Formula  Space group  Case  Method  Remark  Result
magnesium at the Σ3 (112)[1-10] symmetric tilt grain boundary in fcc iridium  -  Ir substitutional site, 3.7 Å off the boundary plane, 1 solute/0.72 nm²  r²SCAN  this method missed its lab check  segregation energy from a substitutional site in bulk Ir (negative if bound) -0.09 eV
CHF3 on Si(111) terminated by one CH3 group per surface Si atom  -  0.87 intact molecules per nm²  r2SCAN+rVV10  -  deformation energy of the surface 0.00 eV; deformation energy of the adsorbate 0.00 eV; interaction energy of the deformed adsorbate and surface -0.18 eV; nonlocal dispersion term of the adsorption energy -0.11 eV; zero-point energy change on adsorption 0.01 eV; highest harmonic wavenumber of the adsorbate 3107 cm-1
amorphous In2O3  -  O atom (bonded to 4 In; 3.93 Å from the defect) at interstitial H (charge +1; as a hydroxyl; nearest metals In at 2.5 Å, In at 2.6 Å, In at 2.7 Å, In at 2.8 Å and In at 2.9 Å)  r²SCAN  not checked against measurements; a learned potential made the glass; without the cell's charged background, about 0.2 eV higher per unit of positive charge; with the core hole its sign may differ  initial-state O 1s binding-energy shift (relative to its element's mean in the defect-free film) 0.29 eV; initial-state O 1s binding-energy shift (relative to the same atom without the defect) 0.13 eV
acetylacetone (enol) adsorbed on bare 4H-SiC(11-20)  -  0.93 intact molecules per nm²  r2SCAN+rVV10  at best metastable, as a reacted form is lower in r2SCAN+rVV10  deformation energy of the surface 1.63 eV; deformation energy of the adsorbate 6.44 eV; interaction energy of the deformed adsorbate and surface -11.87 eV; nonlocal dispersion term of the adsorption energy -0.62 eV
V2N  P-31m  dissolved Li, rich limits set by the pure elements or spontaneous vacancies, ignoring other compounds  PBEsol on r2SCAN geometries  the same calculation in r2SCAN missed its lab check; this route is in doubt  equilibrium activation energy of diffusion by V vacancies, from its most stable site (V-rich) 5.58 eV; equilibrium activation energy of diffusion by V vacancies, from its most stable site (N-rich) 3.90 eV
a-La2O3/a-HfO2 stack  -  O atom (bonded to 5 La at 2.37 to 2.90 Å; 6.0 Å from the defect's centre; 5.0 Å into the amorphous La2O3 from the other interface) at an O vacancy (charge 0; 3.5 Å into the amorphous La2O3 from the interface) in a stack  HSE06 ΔSCF  atoms' shifts narrowly missed their lab check; one small model of the interface; includes a wider rearrangement of the stack; atoms move off their sites; the atoms were relaxed in a higher electronic state  core-level O 1s binding-energy shift (relative to the same atom without the defect) 0.10 eV
the aqueous cleavage of the Si-N bond of SiF3-NHSiH3 (a cluster model of silicon nitride) by acid hydrolysis with H3O⁺  -  2 further explicit waters, etchant at 1 mol/L, associative path  ωB97M-V/C-PCM//B3LYP-D4  this method missed its lab check; ωB97M-V's Si-N barriers are far below those from measured etch rates  Gibbs energy barrier at 25 °C (largest rise from the reactants or any minimum reached first) 62.5 kJ/mol; log10 of the Eyring rate per bond in s⁻¹ (25 °C, 1 mol/L of etchant) 1.8
AlAs (F-43m) with C on 3.12% of the As sites (6.8×10²⁰ cm⁻³)  -  periodic array of neutral dopants, at the undoped r2SCAN lattice, no spin-orbit coupling  TASK on r2SCAN geometries  not checked against measurements  shift of the valence band edge on doping (aligned at the host's cores) 0.074 eV; spectral weight kept by the valence band edge 98 %; share of the valence band edge on C 1.5 %; shift of the conduction band edge on doping (aligned at the host's cores) 0.038 eV; spectral weight kept by the conduction band edge 98 %; share of the conduction band edge on C 1.1 %
alpha-Bi2Te3  -  interstitial Si atom  DD-RSH-CAM  a lower state may be missing; this method missed its lab check  lowest stable charge 0.00 e
amorphous In-Ga oxide (In:Ga = 1:5)  -  O atom (of a hydroxyl; neighbours Ga at 1.94 Å (which has 5 O), Ga at 2.02 Å (5 O); H at 0.974 Å; 0.97 Å from the defect) at interstitial H (charge +1; as a hydroxyl; nearest metals Ga at 2.4 Å, Ga at 2.5 Å, Ga at 2.9 Å, In at 3.0 Å and Ga at 3.1 Å)  r²SCAN  not checked against measurements; a learned potential made the glass; includes a lasting rearrangement of the glass; without the cell's charged background, about 0.2 eV higher per unit of positive charge; with the core hole its sign may differ  initial-state O 1s binding-energy shift (relative to its element's mean in the defect-free film) 0.64 eV; initial-state O 1s binding-energy shift (relative to the same atom without the defect) 0.93 eV
alpha-Al2O3  -  substitutional Nb impurity at the Al site, net magnetization 1 μB (q = +1), 2 μB (q = 0)  HISS  such values missed their lab check  vertical emission energy if radiative (electron capture at charge +1) 2.94 eV; vertical photoionization energy (electron release from charge 0) 5.42 eV; vertical emission energy if radiative (hole capture at charge 0) 4.02 eV; vertical photoionization energy (hole release from charge +1) 6.51 eV
ferroelectric NbLiO3  R3c, no. 161  substitutional Cd impurity at the Nb site  DD-RSH-CAM  a charge may not be stable  transition level above valence band (+3/+1) 1.99 eV; transition level below conduction band (+3/+1) 4.20 eV; transition level above valence band (+1/-2) 2.45 eV; transition level below conduction band (+1/-2) 3.75 eV; transition level above valence band (-2/-3) 2.49 eV; transition level below conduction band (-2/-3) 3.71 eV
the gas-phase ligand exchange GaF3 + Si(CH3)3(N(CH3)2) → Ga(N(CH3)2)F2 + SiF(CH3)3  -  -  ωB97M-V//ωB97X-D3(BJ)  -  Eckart tunneling factor at the highest transition state (100 °C) 1; Eckart tunneling factor at the highest transition state (200 °C) 1; Eckart tunneling factor at the highest transition state (300 °C) 1; Eckart tunneling factor at the highest transition state (400 °C) 1
H diffusion along the coincidence interface of Mo(110) with TiN(001)  -  surface cell ratio 12:10, misorientation 26.2°, ε1 = -1.9% and ε2 = -4.1% in TiN  GGA-PBEsol  the same calculation in r2SCAN missed its lab check; an idealized interface  energy of the substitutional H above the most stable state of H there 1.58 eV; energy of the interstitial H above the most stable state of H there 0.00 eV
thermal (non-plasma) ALD of Ni onto Ni(111) with sequential Ni(tmeda)Cl2 and O3 exposures, Ni(tmeda)Cl2 first  -  doses: 10 Pa for 2 s then 100 Pa for 10 s, with 5 s purges, tmeda: tetramethylethylenediamine  a mean-field microkinetic model on RPBE//rev-vdW-DF2 (worse than guessing on published processes)  this model missed its lab check; the growth of metal is probably false, as such processes give oxides; the model has no sink for the precursor's carbon, so any that stays limits growth; the precursor may be bound too weakly, as this method favours another spin; no growth of Ni, with solid C favoured; that may be false, as this functional puts deposition too far uphill  net Ni growth per cycle (200 °C) 0.00 atoms/nm²; net Ni growth per cycle (300 °C) 0.00 atoms/nm²
monoclinic Ga2O3  -  N-Fe pair (N_O–Fe_Ga), charge +1, spin 5/2, on the Ga site with 6 O at a mean 2.00 Å and the O site with 3 Ga at a mean 1.87 Å, about Cs symmetry, nucleus: Fe with 5 O at 1.94 to 2.13 Å and 1 N at 2.09 Å, part of the defect and with the most spin  DD-PBE0 on HSE06 geometries  -  net spin on the atom (in its Voronoi cell) 4.288 electrons
amorphous Ga-Zn oxide (Ga:Zn = 2:1)  -  Ga atom (bonded to 4 O; to 5 O without the defect; 2.55 Å from the defect) at an O vacancy (charge +2; the missing O was bonded to 2 Ga and 1 Zn; nearest metals Zn at 1.7 Å, Ga at 2.2 Å, Ga at 2.6 Å, Ga at 3.1 Å and Zn at 3.1 Å)  LAK on r2SCAN geometries  such values missed their lab check; a learned potential made the glass; includes a lasting rearrangement of the glass  quadrupole coupling C_Q of ⁷¹Ga 21.6 MHz
GaN (gallium nitride)  -  substitutional Ca impurity at the Ga site, charge 0, spin 1/2, about Cs symmetry, nucleus: Ga with 4 N at 1.92 to 1.98 Å, 1.98 Å from the atom with the most spin  DD-PBE0 on HSE06 geometries  -  quadrupole coupling eQVzz/h of ⁶⁹Ga 24.4 MHz; net spin on the atom (in its Voronoi cell) -0.005 electrons
H_Mo defect 4.1 Å beneath the Si-terminated (110) surface of Mo3Si  -  H against the vacancy wall, formation of the vacancy counted  r2SCAN+rVV10 on rescaled rev-vdW-DF2 geometries  the same calculation in rev-vdW-DF2 missed its lab check on pure metals  substitution energy (H taken from gaseous ½ H2, Mo returned to solid Mo) 2.24 eV
bare GaN(11-20)  -  neutral Sb atom on N's site, cell cross-section 1.14 nm² parallel to the surface  r2SCAN+rVV10  this method missed its lab check  segregation energy from the fifth atomic layer to the top atomic layer (negative if favourable) -6.03 eV; segregation energy from the fifth atomic layer to the fourth atomic layer (negative if favourable) -0.14 eV
monoclinic InGaZnO4 (indium gallium zinc oxide)  P2/m, no. 10  vacancy-Sn pair (V_Zn–Sn_Ga), no cation disorder, net spin moment per supercell 1 μB in charge state 0 and 0 μB in charge state -1  r2SCAN + one-dimensional multiphonon theory with HSE06 coupling  one charge is never the lowest (negative U); from an extrapolated curve; near or past the s-wave limit, so it only shows fast capture; such values missed their lab check badly, and real capture can be far faster  direct multiphonon capture cross-section at 300 K (hole capture at charge -1) 7.4e-14 cm²
the reaction Al(N(CH3)3)* → Al* + N(CH3)3* on Al/Cu-terminated θ-CuAl2(101)  -  -  r2SCAN+rVV10//rev-vdW-DF2  the same calculation in rev-vdW-DF2 missed its lab check  activation barrier from the adsorbed reactant 0.86 eV
the gas-phase reaction Hf(CH3O)3Cp + SiH(OSiH3)3 → HfH(CH3O)3 + Si(OSiH3)3(cyclo[CHCHCHCHCH])  -  second reactant: a molecular model of a hydride; surface modeled: silica  r2SCAN-D4//ωB97X-D3(BJ)  not checked against measurements; the saddle lies below the separated products; another of the model's groups binds in the highest saddle, which may lie too low  activation enthalpy at 298 K (from separated reactants, singlet path) 90.9 kJ/mol
dissociation of adsorbed NH3 into NH2* and H* on Ru(0001) bearing 1.3 hexafluoroacetylacetonate per nm²  -  1.59 nm² cell, hfac: hexafluoroacetylacetonate  RPBE//rev-vdW-DF2  any barrier to entering the layer is left out  energy of the transition state relative to the gas-phase reactant 0.65 eV
HfO2 in the tetragonal P42/nmc structure with Lu replacing 6.25% of the cations, charge-balanced by vacancies on 1.56% of the O sites  -  polar-phase (001) in-plane lattice, ε_∥ = +2%, this phase in its lowest-energy epitaxial orientation, single quasirandom Hf30Lu2O63 supercell  r²SCAN  not checked against measurements; the tetragonal cell is distorted, and is tetragonal only on average  mean optical permittivity 4.51
an extra Ga atom in amorphous LaAlO3  -  charge +1, Fermi level at mid-gap, mean over cells' lowest sites  r²SCAN  not checked against measurements; a learned potential made the glass  solution energy (against bulk Ga) 0.59 eV; solution energy (against a free Ga atom) -2.24 eV
hexagonal GeO2  -  N-N pair (N_O–N_O), charge +1, spin 1/2, about C1 symmetry, nucleus: N with 1 N at 1.35 Å and 2 Ge at 1.95 to 1.96 Å, part of the defect and with the most spin  HSE  -  isotropic ¹⁴N hyperfine coupling a 29.5 MHz; axial ¹⁴N hyperfine coupling b (A∥ = a + 2b) 26.2 MHz; quadrupole coupling eQVzz/h of ¹⁴N 3.34 MHz; field-gradient asymmetry η 0.47; net spin on the atom (in its Voronoi cell) 0.486 electrons; net s spin on the atom (in its PAW sphere) 0.016 electrons
Ru solute at the Σ5 (310)[001] STGB in bcc W  -  on W sites, solute coverage 3.15 atoms/nm²  LAK + Landauer transport  the same calculation in r2SCAN missed its lab check on pure metals' clean boundaries; may not be converged  specific resistance added to the clean boundary's 0.1 fΩ m²; specific resistance 1.38 fΩ m²; mean electron reflection probability 51.4 %; Landauer conductance per area 0.3723 ×10¹⁵ S/m²
Ge(100)-(2×1), with one H on each dimer atom  -  reaction Ge-H* + Ti(NMe2)4 → Ge-Ti(NMe2)3* + HNMe2 (ligand exchange on a hydrogen-ended surface), 1.28 nm² cell  HSE06-D3(BJ)//r2SCAN+rVV10  not checked against measurements  adsorption energy before reaction (negative if bound) -0.80 eV; reaction energy (from the separated reactants to the separated products) -0.73 eV; reaction energy (from the separated reactants to the adsorbed products, before desorption) -0.89 eV; desorption energy of the gaseous product 0.17 eV
O vacancy–Cl complex in the interface region of SiO2 on Si3N4  -  0.2 Å into the a-Si3N4 from interface 1  r²SCAN  one site in one model; the defect moves or rebonds away from this site; not checked against measurements  passivation reaction energy (negative if exothermic) exchanging atoms with Cl2 molecules (Fermi level at mid-gap of amorphous Si3N4) -1.22 eV; passivation reaction energy (negative if exothermic) from HCl, releasing 1/2 H2 (Fermi level at mid-gap of amorphous Si3N4) -0.25 eV
gaseous AuBr2  -  name: gold dibromide  G0W0@ωB97X-D3(BJ)//ωB97X-D3(BJ)  not checked against measurements  binding energy of occupied level 7 (counted from the highest, with levels of like energy grouped) 11.7 eV; binding energy of occupied level 8 (counted from the highest, with levels of like energy grouped) 11.9 eV; binding energy of occupied level 9 (counted from the highest, with levels of like energy grouped) 12.4 eV; binding energy of occupied level 10 (counted from the highest, with levels of like energy grouped) 12.6 eV; binding energy of occupied level 11 (counted from the highest, with levels of like energy grouped) 12.7 eV; binding energy of occupied level 12 (counted from the highest, with levels of like energy grouped) 13.7 eV
NH2O⁻ attack on Si(SiH3)2(OH)-H (a cluster representing silicon) with Si–H cleavage in water  -  associative attack at 1 molar etchant, with 3 more water molecules included explicitly  ωB97M-V/C-PCM//B3LYP-D4  this method missed its lab check; the change with temperature is unreliable  log10 of the Eyring rate per bond in s⁻¹ (80 °C, 1 mol/L of etchant) 4.7